We ran r2SCAN+rVV10 on ML PtSe2 in contact with TaN(110) (remark: the sheet didn't stay whole) and found that its unrelaxed work of adhesion is 2.99 J/m², its interfacial separation d_int is 2.29 Å, its work function Φ of the contact is 4.33 eV and its vacuum level change (sheet-covered minus bare surface) is 0.678 eV.